Simulation summary

Compound	Space group	System	Theory	Result
CoRu4Si (cobalt ruthenium silicide)	No. 123	-	r2SCAN+DMFT at 600 K with a fixed double counting	change in resistivity ρ on lowering the assumed scattering rate from Γ to Γ/10 70 %
Ti-V-Fe compound Ti5VFe4	No. 166	double counting: fixed, bands: r2scan, kelvin: 600	r2SCAN+DMFT at 600 K with a fixed double counting	change in resistivity ρ on lowering the assumed scattering rate from Γ to Γ/10 55 %
Cu3Au-type Ni3Mn	-	j: 1.2, double counting: fixed, bands: r2scan, kelvin: 600	r2SCAN+DMFT at 600 K with J = 1.2 eV and a fixed double counting	change in resistivity ρ on lowering the assumed scattering rate from Γ to Γ/10 32 %; paramagnetic-state power factor at 600 K from dynamical mean-field theory 2.4 μW/(cm K²); paramagnetic DMFT electronic thermal conductivity at 600 K 22.8 W/(m K)
Heusler GaFeCo2	-	double counting: fixed, bands: r2scan, kelvin: 600	r2SCAN+DMFT at 600 K with a fixed double counting	change in resistivity ρ on lowering the assumed scattering rate from Γ to Γ/10 8 %; paramagnetic-state power factor at 600 K from dynamical mean-field theory 1.6 μW/(cm K²); paramagnetic DMFT electronic thermal conductivity at 600 K 9.0 W/(m K)
Fe-Ir compound Fe8Ir	No. 139	-	r2SCAN+DMFT at 600 K with a fixed double counting	change in resistivity ρ on lowering the assumed scattering rate from Γ to Γ/10 11 %; paramagnetic-state power factor at 600 K from dynamical mean-field theory 0.0 μW/(cm K²); electronic thermal conductivity at 600 K from DMFT 20.3 W/(m K)
Heusler MnNi2Sb	-	-	r2SCAN+DMFT at 600 K with a fixed double counting	change in resistivity ρ on lowering the assumed scattering rate from Γ to Γ/10 24 %; paramagnetic-state power factor at 600 K from dynamical mean-field theory 4.9 μW/(cm K²); electronic thermal conductivity at 600 K from DMFT 12.51 W/(m K)
Ta-Mn-Fe compound Ta2MnFe3	No. 194	-	r2SCAN+DMFT at 600 K with a fixed double counting	change in resistivity ρ on lowering the assumed scattering rate from Γ to Γ/10 44 %; paramagnetic-state power factor at 600 K from dynamical mean-field theory 0.0 μW/(cm K²); paramagnetic DMFT electronic thermal conductivity at 600 K 17.6 W/(m K)
Cr3Te2S2	No. 12	double counting: fixed, bands: r2scan, kelvin: 600	r2SCAN+DMFT at 600 K with no U on the anions and a fixed double counting	change in resistivity ρ on lowering the assumed scattering rate from Γ to Γ/10 3 %; paramagnetic-state power factor at 600 K from dynamical mean-field theory 0.3 μW/(cm K²); paramagnetic DMFT electronic thermal conductivity at 600 K 3.1 W/(m K)
Co2MnGe	Fm-3m	j: 0.2, double counting: fixed, bands: r2scan, kelvin: 600	r2SCAN+DMFT at 600 K with J = 0.2 eV and a fixed double counting	change in resistivity ρ on lowering the assumed scattering rate from Γ to Γ/10 36 %; paramagnetic DMFT electronic thermal conductivity at 600 K 16.5 W/(m K)
Fe8Ga2Si (iron gallium silicide)	No. 12	-	r2SCAN+DMFT at 600 K with a fixed double counting	change in resistivity ρ on lowering the assumed scattering rate from Γ to Γ/10 2 %; paramagnetic-state power factor at 600 K from dynamical mean-field theory 0.3 μW/(cm K²); paramagnetic DMFT electronic thermal conductivity at 600 K 10.0 W/(m K)
3R-NiAgO2	No. 166	-	r2SCAN+DMFT at 600 K	change in resistivity ρ on lowering the assumed scattering rate from Γ to Γ/10 18 %; paramagnetic DMFT electronic thermal conductivity at 600 K 6.5 W/(m K)
pyrochlore Ru2Tl2O7	-	double counting: following, bands: pbesol, kelvin: 600	PBEsol+DMFT at 600 K	change in resistivity ρ on lowering the assumed scattering rate from Γ to Γ/10 10 %; paramagnetic-state power factor at 600 K from dynamical mean-field theory 0.0 μW/(cm K²); paramagnetic DMFT electronic thermal conductivity at 600 K 3.8 W/(m K)
Y2Co3Ge5 (yttrium cobalt germanide)	No. 72	-	r2SCAN+DMFT at 600 K with a fixed double counting	change in resistivity ρ on lowering the assumed scattering rate from Γ to Γ/10 73 %
Mn4N3 (manganese nitride)	No. 139	-	r2SCAN+DMFT at 600 K	change in resistivity ρ on lowering the assumed scattering rate from Γ to Γ/10 2 %; paramagnetic DMFT electronic thermal conductivity at 600 K 7.7 W/(m K); paramagnetic-state power factor at 600 K from dynamical mean-field theory 1.0 μW/(cm K²)
NiOsO4 (nickel osmium oxide)	No. 65	u: 12.0, double counting: following, bands: r2scan, kelvin: 600	r2SCAN+DMFT at 600 K with U = 12 eV	change in resistivity ρ on lowering the assumed scattering rate from Γ to Γ/10 27 %; paramagnetic-state power factor at 600 K from dynamical mean-field theory 0.1 μW/(cm K²); paramagnetic DMFT electronic thermal conductivity at 600 K 3.5 W/(m K)
Fe-Co-Al compound FeCo5Al4	No. 123	-	r2SCAN+DMFT at 600 K with a fixed double counting	change in resistivity ρ on lowering the assumed scattering rate from Γ to Γ/10 43 %; paramagnetic-state power factor at 600 K from dynamical mean-field theory 1.5 μW/(cm K²); paramagnetic DMFT electronic thermal conductivity at 600 K 13.2 W/(m K)
Mn-Pt-Zn compound MnPtZn2	No. 225	double counting: following, bands: r2scan, kelvin: 600	r2SCAN+DMFT at 600 K	change in resistivity ρ on lowering the assumed scattering rate from Γ to Γ/10 9 %; paramagnetic-state power factor at 600 K from dynamical mean-field theory 1.3 μW/(cm K²); paramagnetic DMFT electronic thermal conductivity at 600 K 15.8 W/(m K)
Co-Pd compound CoPd5	No. 65	-	r2SCAN+DMFT at 600 K with a fixed double counting	change in resistivity ρ on lowering the assumed scattering rate from Γ to Γ/10 44 %; paramagnetic-state power factor at 600 K from dynamical mean-field theory 1.8 μW/(cm K²); paramagnetic DMFT electronic thermal conductivity at 600 K 39.0 W/(m K)
ErFe2Al	Pmma	-	r2SCAN+DMFT at 600 K with a fixed double counting	change in resistivity ρ on lowering the assumed scattering rate from Γ to Γ/10 20 %; paramagnetic-state power factor at 600 K from dynamical mean-field theory 0.4 μW/(cm K²); paramagnetic DMFT electronic thermal conductivity at 600 K 11.7 W/(m K)
Co9Si4B2	I-42m	-	r2SCAN+DMFT at 600 K with a fixed double counting	change in resistivity ρ on lowering the assumed scattering rate from Γ to Γ/10 64 %
Mn2Ni5Ge (manganese nickel germanide)	No. 55	-	r2SCAN+DMFT at 600 K with a fixed double counting	change in resistivity ρ on lowering the assumed scattering rate from Γ to Γ/10 19 %; paramagnetic-state power factor at 600 K from dynamical mean-field theory 0.0 μW/(cm K²); paramagnetic DMFT electronic thermal conductivity at 600 K 11.7 W/(m K)
Fe-Be compound Fe2Be	No. 140	u: 6.3, j: 0.4, double counting: fixed, bands: r2scan, kelvin: 600	r2SCAN+DMFT at 600 K with U = 6.3 eV, J = 0.4 eV and a fixed double counting	change in resistivity ρ on lowering the assumed scattering rate from Γ to Γ/10 61 %
YFe5B2 (yttrium iron boride)	No. 123	double counting: fixed, bands: r2scan, kelvin: 600	r2SCAN+DMFT at 600 K with a fixed double counting	change in resistivity ρ on lowering the assumed scattering rate from Γ to Γ/10 10 %; paramagnetic-state power factor at 600 K from dynamical mean-field theory 0.1 μW/(cm K²); paramagnetic DMFT electronic thermal conductivity at 600 K 14.2 W/(m K)
Fe-Ni compound Fe4Ni5	No. 139	-	r2SCAN+DMFT at 600 K with a fixed double counting	change in resistivity ρ on lowering the assumed scattering rate from Γ to Γ/10 6 %; paramagnetic-state power factor at 600 K from dynamical mean-field theory 0.1 μW/(cm K²); paramagnetic DMFT electronic thermal conductivity at 600 K 17.6 W/(m K)
Mn2Fe3Ga3	Pmmm	-	r2SCAN+DMFT at 600 K with a fixed double counting	change in resistivity ρ on lowering the assumed scattering rate from Γ to Γ/10 2 %; paramagnetic-state power factor at 600 K from dynamical mean-field theory 0.0 μW/(cm K²); paramagnetic DMFT electronic thermal conductivity at 600 K 9.2 W/(m K)
Ho-Mg-Co compound HoMg2Co9	No. 166	-	r2SCAN+DMFT at 600 K with a fixed double counting	change in resistivity ρ on lowering the assumed scattering rate from Γ to Γ/10 33 %; paramagnetic DMFT electronic thermal conductivity at 600 K 19.9 W/(m K)
Cr23C6-type Fe23B6	No. 225	-	r2SCAN+DMFT at 600 K with a fixed double counting	change in resistivity ρ on lowering the assumed scattering rate from Γ to Γ/10 7 %; paramagnetic-state power factor at 600 K from dynamical mean-field theory 0.0 μW/(cm K²); paramagnetic DMFT electronic thermal conductivity at 600 K 16.0 W/(m K)
Co6Si2B	No. 189	-	r2SCAN+DMFT at 600 K with a fixed double counting	change in resistivity ρ on lowering the assumed scattering rate from Γ to Γ/10 52 %
Ni2MnGa	Fm-3m	-	r2SCAN+DMFT at 600 K with a fixed double counting	change in resistivity ρ on lowering the assumed scattering rate from Γ to Γ/10 38 %; paramagnetic-state power factor at 600 K from dynamical mean-field theory 0.4 μW/(cm K²); paramagnetic DMFT electronic thermal conductivity at 600 K 17.7 W/(m K)
Gd-Co-Al compound Gd2Co2Al	No. 71	-	r2SCAN+DMFT at 600 K with a fixed double counting	change in resistivity ρ on lowering the assumed scattering rate from Γ to Γ/10 84 %
ScFe2Si2 (scandium iron silicide)	No. 57	-	r2SCAN+DMFT at 600 K with a fixed double counting	change in resistivity ρ on lowering the assumed scattering rate from Γ to Γ/10 5 %; paramagnetic DMFT electronic thermal conductivity at 600 K 2.1 W/(m K)
FeCoSi (iron cobalt silicide)	No. 62	-	r2SCAN+DMFT at 600 K with a fixed double counting	change in resistivity ρ on lowering the assumed scattering rate from Γ to Γ/10 36 %; paramagnetic DMFT electronic thermal conductivity at 600 K 13.2 W/(m K)